* B$_2$H$_6$/Al(111), clean surface, 0.91 intact molecules per nm²: rev-vdW-DF2 (remark: the same calculation in r2SCAN+rVV10 missed its lab check) adsorption energy, negative when adsorption is favourable -0.23 eV